DFT results

At the DFT (PBEsol) level, substitutional Sb on the W site (SbW) (next to 6 S) in trigonal W2Mo2S7Te (P3m1, no. 156) (1 of 6 replaced) shows a theoretical HOMO-LUMO gap of 0.000 eV. According to DFT (PBEsol), a 2D sheet of Bi2Sb2Se3Te3 (remark: doubtful) has an ionisation energy of 5.62 eV. According to PBE+D3(BJ), trigonal Sb6Te5Se (P3m1, no. 156) has a formation energy per atom of -0.13 eV/atom. At the DFT (PBE) level, a (1 0 0) slab of orthorhombic ZnSiN2 (Pna21, no. 33) (film thickness 5.2 Å) (remark: doubtful: it includes the strain energy of another functional's geometry) shows a surface energy γ of 1.93 J m⁻².